Q: What does DFT (r2SCAN) give for tetragonal InPtRuZr [I-4m2, tetragonal]?
A: The In 5s PDOS per atom integrated over occupied states is 1.1, the normalized first moment of the occupied In 5s projected density of states about EF is -6.74 eV, the In 5p PDOS per atom integrated over occupied states is 2.3 and the normalized first moment of the occupied In 5p projected density of states about EF is -3.61 eV.

Q: What does DFT (r2SCAN) give for tetragonal Ga2AuSc2 [P4/mbm, tetragonal]?
A: The Sc 3d PDOS per atom integrated over occupied states is 1.8, the normalized first moment of the occupied Sc 3d projected density of states about EF is -1.62 eV, the Au 5d PDOS per atom integrated over occupied states is 9.5, the normalized first moment of the occupied Au 5d projected density of states about EF is -5.18 eV, the Ga 4s PDOS per atom integrated over occupied states is 1.2 and the normalized first moment of the occupied Ga 4s projected density of states about EF is -6.89 eV.

Q: What does DFT (r2SCAN) give for tetragonal Pt4Pd2Y2Si [I4/mmm, tetragonal]?
A: The Y 4d PDOS per atom integrated over occupied states is 1.9, the normalized first moment of the occupied Y 4d projected density of states about EF is -3.73 eV, the Pd 4d PDOS per atom integrated over occupied states is 9.3, the normalized first moment of the occupied Pd 4d projected density of states about EF is -3.61 eV, the Pt 5d PDOS per atom integrated over occupied states is 9.1 and the normalized first moment of the occupied Pt 5d projected density of states about EF is -3.81 eV.

Task: estimate the r2SCAN+rVV10 result for SrGeSe3 [P21/c].
Answer: Ge 4s PDOS per atom integrated over occupied states 1.3, occupied Ge 4s band center relative to the valence band maximum -9.45 eV, Ge 4p PDOS per atom integrated over occupied states 2.2, Se 4p PDOS per atom integrated over occupied states 4.7 and occupied Se 4p band center relative to the valence band maximum -2.24 eV